Simulation summary

Task: estimate the r2SCAN meta-GGA result for Fe$_{4}$CoAl$_{5}$ (space group P4/mmm, #123).
Answer: root mean square Fermi velocity 4.12 10⁵ m/s, plasma frequency along the a axis 2.85 eV, ω$_{p}$ (E ∥ b) 2.85 eV and plasma frequency for light polarized along c 2.64 eV